Computed values

Ru interstitial in a-La2Hf2O7, in the +3 charge state, mean over the most stable site of each cell by DFT-r2SCAN (remark: a learned potential made the glass) => Bader charge of Ru 1.40 e, total magnetic moment 3 μB
Ru(0001), with a quarter layer of O in hcp hollows (2×2), surface Ru atom (bonded to 9 Ru, and to Si of the adsorbate; 1.2 Å below the adsorbate-free surface's top heavy atom) beside reacted SiMeCl3 (split into CH3ClSi (on O and Ru) and 2 × Cl (on Ru)), coverage 0.99 per nm² by r2SCAN on r2SCAN+rVV10 geometries (remark: other products may be lower) => net Bader charge of the ruthenium atom in the ground state -0.32 e, final-state Bader charge of Ru, including the core-hole charge -0.62 e
bare GaN (10-10) substrate, Ru atom (bonded to 9 C, and to Ga of the surface) of intact adsorbed RuCp2, adsorption density 1.01 nm⁻² by r2SCAN on r2SCAN+rVV10 geometries (remark: partly dissociated, with a bond stretched by over 18%) => net Bader charge of the ruthenium atom in the ground state 0.43 e, final-state Bader charge of Ru, including the core-hole charge 0.15 e, gain in QTAIM electron population of the adsorbate due to the core hole (exaggerates the charge transfer) 0.38
Ni2Al3 in P-3m1, Ru on Al's site, the lowest of the inequivalent sites by DFT-r2SCAN => Bader charge on Ru -1.00 e, local magnetic moment on Ru 0 μB, relaxation volume 0.0 Å^3, shortest Ru-Ni interatomic distance 2.46 Å, shortest Ru-Al interatomic distance 2.64 Å
RuTi in Pm-3m, no. 221 by DFT-r2SCAN => QTAIM atomic charge of Ru at the site neighbouring 8 Ti and 6 Ru -1.41 e, QTAIM atomic charge of Ti at the site neighbouring 8 Ru and 6 Ti 1.41 e
bare Pnma-NiSi(010) (shortest cell edge along b), Ru atom (bonded to H and 6 C, and to 2 Si and Ni of the surface) of intact adsorbed Ru(EtCp)2, adsorption density 0.44 nm⁻² by r2SCAN on r2SCAN+rVV10 geometries (remark: the thin slab distorts; the surface is metastable, as it has a lower form; partly dissociated, with a bond stretched by over 18%) => net Bader charge of the ruthenium atom in the ground state 0.00 e, final-state Bader charge of Ru, including the core-hole charge -0.27 e, gain in QTAIM electron population of the adsorbate due to the core hole (exaggerates the charge transfer) 1.06
Ru interstitial in a-Hf2Si2O5N2, charge state 0, averaged over cells by DFT-r2SCAN (remark: a learned potential made the glass) => Bader charge of Ru at the highest-energy point of the migration path 0.19 e, strain energy of the glass at the transition state of migration 1.81 eV
an extra Ru atom in amorphous GeSe, charge -1, mean over cells' lowest sites by DFT-r2SCAN (remark: a learned potential made the glass; charge or spin leaves the guest in some cells; an electronic state is unsure) => Bader charge of Ru -0.08 e, total magnetic moment 1 μB
Ta5N6 in P6_3/mcm, no. 193, ruthenium incorporated on the nitrogen sublattice (Ru_N) by DFT-r2SCAN => Bader charge on Ru -0.65 e, local magnetic moment on Ru 0 μB, relaxation volume 7.4 Å^3, shortest Ru-Ta interatomic distance 2.38 Å, shortest Ru-N interatomic distance 2.45 Å
bare RuAl (110) substrate, Ru atom (bonded to 6 C, and to 2 Ru and 2 Al of the surface) of intact adsorbed RuCp2, adsorption density 1.00 nm⁻² by r2SCAN on r2SCAN+rVV10 geometries (remark: partly dissociated, with a bond stretched by over 18%; at best metastable, as a reacted form is lower) => net Bader charge of the ruthenium atom in the ground state -0.15 e, final-state Bader charge of Ru, including the core-hole charge -0.38 e, gain in QTAIM electron population of the adsorbate due to the core hole (exaggerates the charge transfer) 1.06